{"formula": "Cr2RuIr5", "sg": "I4/mmm", "xc": "r²SCAN", "remark": "doubtful: the cell and its end members may not have kept one structure", "ΔE_mix vs. Pm-3m CrIr3 and Pm-3m CrRu3 [meV/atom]": -32.93}